formula	space group	system	functional	result
Pb₃SnSSe₃	Cm, monoclinic	(010) facet, d_slab = 10.6 Å	hybrid DFT (HSE06)	ionization potential (IP) 4.8 eV
MnScBiFeO₆	R3, rhombohedral	-	DFT (r2SCAN)	magnetic moment 0.7 μB/atom